Simulation summary

r²SCAN ΔSCF predicts that a Zn atom (neighbours O at 1.85, 1.90 and 1.94 Å; nearest metal Zn at 2.73 Å; 2.59 Å from the defect) at an O vacancy (charge +2; the missing O was bonded to 1 In and 3 Zn; nearest metals Zn at 2.3 Å, In at 2.3 Å, Zn at 2.6 Å, Zn at 2.7 Å and Zn at 2.7 Å) in amorphous In-Zn-O with In:Zn = 1:3 (remark: not checked against measurements; a learned potential made the glass; without the cell's charged background, about 0.2 eV higher per unit of positive charge) has a core-level Zn 2p binding-energy shift (relative to its element's mean in the defect-free film) of 0.48 eV.
r²SCAN ΔSCF gives a substitutional Sn impurity at the Zn site in zinc selenide (charge 0, atom: Zn with 4 Se at 2.44 to 2.46 Å, 4.1 Å from the defect) (remark: such values missed their lab check, which had only other elements) a core-level Zn 2p binding-energy shift (relative to the perfect crystal) of 0.00 eV, an initial-state part of the Zn 2p shift (relative to the perfect crystal) of 0.03 eV and a final-state (screening) part of the Zn 2p shift (relative to the perfect crystal) of -0.03 eV.